DFT results

compound	space group	case	theory	defect formation energy [eV]
B₂NiO₆Sn	R3̄, no. 148	neutral O vacancy (VO), oxygen-rich environment	r2SCAN	5.55